Compound	Case	Method	Remark	Result
gaseous ZnEt2(NH3)	name: amminediethylzinc	binary-encounter-Bethe (BEB) theory on Hartree-Fock orbitals with an ωB97M-V threshold	this method missed its lab check	maximum total electron-impact ionization cross section 17.7 Å²
gaseous GaHMeCl	name: chlorohydrido(methyl)gallium	binary-encounter-Bethe (BEB) theory on G0W0 levels//ωB97X-D3(BJ)	this method missed its lab check	maximum total electron-impact ionization cross section 10.0 Å²
gaseous HfCp(NMe2)3	name: (cyclopentadienyl)tris(dimethylamido)hafnium	binary-encounter-Bethe (BEB) theory on G0W0 levels//ωB97X-D3(BJ)	not checked against measurements	maximum total electron-impact ionization cross section 44.2 Å²; peak position of the electron-impact ionization cross section 71 eV
gaseous InBr2I	name: dibromoiodoindium	binary-encounter-Bethe (BEB) theory on G0W0 levels//ωB97X-D3(BJ)	this method missed its lab check	maximum total electron-impact ionization cross section 17.5 Å²
gaseous RuHCl	name: chlorohydridoruthenium	binary-encounter-Bethe (BEB) theory on G0W0 levels//ωB97X-D3(BJ)	not checked against measurements; a ground state's spin is unsure	maximum total electron-impact ionization cross section 9.76 Å²; peak position of the electron-impact ionization cross section 70 eV
gaseous ScCl3(PMe3)	name: trichloro(trimethylphosphine)scandium	binary-encounter-Bethe (BEB) theory on Hartree-Fock orbitals with an ωB97M-V threshold	not checked against measurements	maximum total electron-impact ionization cross section 23.8 Å²; peak position of the electron-impact ionization cross section 72 eV
gaseous SiMe3(StBu)	name: (tert-butanethiolato)trimethylsilane	binary-encounter-Bethe (BEB) theory on Hartree-Fock orbitals with an ωB97M-V threshold	this method missed its lab check	maximum total electron-impact ionization cross section 26.0 Å²
gaseous P(NHMe)3	name: tris(methylamino)phosphine	binary-encounter-Bethe (BEB) theory on Hartree-Fock orbitals with an ωB97M-V threshold	this method missed its lab check	maximum total electron-impact ionization cross section 18.7 Å²
gaseous CrI2	name: chromium diiodide	binary-encounter-Bethe (BEB) theory on G0W0 levels//ωB97X-D3(BJ)	not checked against measurements	maximum total electron-impact ionization cross section 14.6 Å²; peak position of the electron-impact ionization cross section 58 eV
gaseous SnMeCl3	name: trichloro(methyl)tin	binary-encounter-Bethe (BEB) theory on Hartree-Fock orbitals with an ωB97M-V threshold	this method missed its lab check	maximum total electron-impact ionization cross section 15.0 Å²
gaseous GeF3(NH2)	name: aminotrifluorogermane	binary-encounter-Bethe (BEB) theory on G0W0 levels//ωB97X-D3(BJ)	this method missed its lab check	maximum total electron-impact ionization cross section 8.43 Å²
gaseous RuOCl	name: chlorooxoruthenium	binary-encounter-Bethe (BEB) theory on G0W0 levels//ωB97X-D3(BJ)	not checked against measurements; a ground state's spin is unsure	maximum total electron-impact ionization cross section 10.6 Å²; peak position of the electron-impact ionization cross section 78 eV